DFT results

With DD-PBE0 on HSE06 geometries, we obtain for an iridium dopant on a gallium site (IrGa) in wurtzite gallium mononitride in P6₃mc (charge 0, spin 1, about Cs symmetry, nucleus: Ga with 4 N at 1.93 to 1.96 Å, 3.2 Å from the atom with the most spin) (remark: the isotropic part lacks core polarization) an isotropic hf interaction constant a of ⁶⁹Ga of -11.9 MHz and a b(⁶⁹Ga) (axial hf term, A∥ = a + 2b) of 0.62 MHz.

Calculations on a lone Sb adatom on stepped Pt(111) at the B step (triangular microfacet) with RPBE (remark: the same calculation in r2SCAN+rVV10 missed its lab check on barriers; the program warned about an electronic state) yield an edge-diffusion activation barrier at the lower step edge (hop mechanism) of 0.483 eV, a barrier for adatom descent by rolling over the step edge, from the upper-edge site of 0.589 eV, a ΔE_ES for the hopping mechanism, E_TS(descent) − E_TS(terrace) of 0.347 eV, an exchange barrier for interlayer transport down the step, measured from the upper-edge site of 0.607 eV and a saddle-point energy for step descent by exchange relative to the terrace-diffusion saddle point of 0.365 eV.

Calculations on the reaction Ti(C6H6)2* → Ti(cyclo[CCHCHCHCHCH])(C6H6)* + H* on Si-terminated C54-TiSi2(111) precovered with 13.2 H per nm² (in-plane cell area 1.82 nm²) with harmonic transition-state theory on rev-vdW-DF2 (remark: this method missed its lab check on clean surfaces' barriers; the layer has a lower arrangement that the search missed; the surface itself rearranges; counts from the reactant's rearranged layer; the search may have missed a lower arrangement of the layer; may include a further rebuilding of the surface; any barrier to entering the layer is left out; may be too fast, as any rise to the separated fragments isn't counted) yield a log10 γ (reaction probability per gas-phase collision with the surface, no blocking by the layer, 300 °C) of -5.1.

With r²SCAN + one-dimensional multiphonon theory with HSE06 coupling, we obtain for the germanium-hydrogen pair (Ge_Si–Hᵢ) in beta-trisilicon tetranitride (spin magnetic moments of 1 and 0 μB in charge states -2 and -3, respectively, metastable in charge state -2) (remark: it has rearranged away from the named sites; one charge is never the lowest (negative U); the pair isn't bound at some charges; from an extrapolated curve; other routes probably dominate; such values missed their lab check badly, and real capture can be far faster) a hole capture cross section by direct multiphonon emission at 300 K for the defect in charge state -3 of 1e-24 cm².

With HSE06 (partly with r²SCAN force constants) + T-matrix and Boltzmann transport, we obtain for an interstitial nickel atom (Niᵢ) in cubic diindium trioxide (defect charge +2, spin moment 2 μ_B, concentration 1·10²⁰ cm⁻³, neglecting scattering by free electrons and holes) (remark: the same calculation in r2SCAN missed its lab check on dopants that give free carriers; the defect's scattering is probably a little low; leaves out scattering by the defect's spin or reorientation) a phononic thermal conductivity k_ph at 200 K of 17.1 W/(m·K), a phononic thermal conductivity k_ph at 400 K of 8.22 W/(m·K) and a phononic thermal conductivity k_ph at 600 K of 5.72 W/(m·K).

With r²SCAN on r²SCAN+rVV10 geometries, we obtain for a surface Ru atom (bonded to 6 Al and 4 Ru, and to Mg of the adsorbate; level with the adsorbate-free surface's top heavy atom; one of 2 alike) beside intact adsorbed MgCp2 on RuAl(110) (clean surface) (at a coverage of 1.00/nm²) (remark: partly dissociated, with a bond stretched by over 18%; at best metastable, as a reacted form is lower) a ground-state Bader charge of Ru of -2.09 e and a Bader charge of Ru with the core hole (hole charge included) of -1.88 e.

Calculations on a Si dangling bond (backed by three Si, a centre of the Pb family) with added H near the interface of SiO₂/Si(001) interface (model 2) (in the silicon, 1.3 Å away from interface 2) with HISS (remark: one site in one model; a lower structure may be missing; the same calculation in HSE06 missed its lab check) yield a passivation energy relative to H₂ molecules (negative if exothermic) with the Fermi level at Si midgap of -1.19 eV.

Calculations on the elementary step SiH₂Cl₂* → SiHCl₂* + H* on the Si termination of TaSi₂(10-12) at 9.2 nm⁻² Cl precoverage (in-plane cell area 1.53 nm²) with harmonic transition-state theory on r²SCAN+rVV10//rev-vdW-DF2 (remark: the same calculation in rev-vdW-DF2 missed its lab check on clean surfaces' barriers; the layer has a lower arrangement that the search missed; the barrier may be too high, as the path starts above the reactants' lowest state; the surface itself rearranges; counts from the reactant's rearranged layer; the top may be too high, as its layer is in a higher form than the reactant's; may include a further rebuilding of the surface; the layer is metastable) yield a log10 γ (reaction probability per gas-phase collision with the surface, no blocking by the layer, 300 °C) of -22.6.

Calculations on an adsorbed Cl atom on the Al-terminated Al₃Ta(110) surface precovered with 2.9 I atoms/nm² (in-plane cell area 1.4 nm²) with r²SCAN+rVV10//rev-vdW-DF2 (remark: the same calculation in rev-vdW-DF2 missed its lab check on clean surfaces) yield a chemisorption or physisorption energy (negative if bound) of -3.69 eV and a ΔE_ads relative to the clean surface (positive = weaker adsorption) of 0.23 eV.

With ωB97M-V/C-PCM//B3LYP-D4, we obtain for water attack on cluster-modeled SiGe (Ge(OH)F₂-SiH₃) with Ge-Si bond rupture in aqueous solution (model with 3 extra explicit waters, reacting associatively in pure water) (remark: this method missed its lab check; ωB97M-V's barriers for Ge and SiGe are far above those from measured etch rates) a largest free energy barrier at 25 °C measured from the reactants or any preceding minimum of 198.0 kJ/mol and a log10(k_Eyring/s⁻¹) per bond at 25 °C in pure water of -21.9.

With rev-vdW-DF2, we obtain for an ordered monolayer of the amine C6H7N (R-NH2 → RNH2*, R = phenyl) on bare tetragonal SrTiO3(001), TiO2-ended (3.3 molecules per nm², 1 per cell) (remark: this kind of calculation missed its lab check; such tilts were far too large) an angle between the chain axis and the surface normal of 68 deg.

Calculations on the reaction N2H4* → 2 NH2* on Ru(0001) precovered with 5.9 O per nm² (1.02 nm² cell) with rev-vdW-DF2 (remark: this method missed its lab check on clean surfaces' barriers) yield a barrier height from the adsorbed reactant to the transition state of 0.40 eV, a reverse activation barrier from the separately adsorbed products of 1.46 eV and a transition-state destabilization relative to the clean surface, both energies referenced to the gas (positive = less stable) of -0.03 eV.

Calculations on the gas-phase dissociation NbF4(NEtMe) → NbF4 + NEtMe with ωB97M-V//ωB97X-D3(BJ) (remark: not checked against measurements) yield an energy required to break the bond at T = 0 K of 2.98 eV.

With HSE06-D3(BJ)//r²SCAN+rVV10, we obtain for the reaction Al* + 3 F* + CH4(g) → Al vacancy + AlF2(CH3)(g) + HF(g) at a top Al atom (originally bonded to 3 F and 3 O) on fluorinated α-Al2O3(0001), with 10.2 F per nm² (in a rebuilt form of the surface, 1.37 nm² cell) (remark: r2SCAN+rVV10 missed its lab check on which materials etch; the surface has many rebuilt forms, and lower ones may exist) an energy of the overall reaction per atom removed of 6.19 eV.

Calculations on the fluorine-silicon pair (FO–SiGe) in quartz-type germanium(IV) oxide (charge +1, atom: Si with 1 F at 1.59 Å and 3 O at 1.62 Å, part of the defect) with DFT (r2SCAN) yield a ground-state Bader charge of Si of 3.25 e.

Calculations on a molybdenum dopant on a gallium site (MoGa) in ZB gallium monoarsenide (spin magnetic moments of 2 and 1 μB in charge states +1 and 0, respectively) with DD-r²SCAN (remark: the spin is unsure; such barriers missed their lab check, and real ones can be far lower) yield a ΔE_b for electron capture, q = +1 (classical, from potential energy curves along the configuration coordinate) of 0.52 eV, a nonradiative electron capture barrier in the Marcus approximation, charge state +1 before capture of 0.55 eV and a Marcus activation energy for hole capture by the defect in charge state 0 of 2.30 eV.